Calculated properties

Crystal & Symmetry & Case & Functional & Remark & Most stable charge state at the dislocation core with the Fermi level at mid-gap [e] & Equilibrium charge state q in the bulk for E$_F$ = E$_{VBM}$ + E$_g$/2 [e] \\
\hline
silicon & Fd-3m & interstitial Ni at the perfect screw dislocation, Burgers vector 1/2⟨110⟩, line along ⟨110⟩, core structure: glide set, reconstructed with a double period, one defect per 15.4 Å of line & HSE06 on r2SCAN geometries & not checked against measurements & 0.00 & 0.00 \\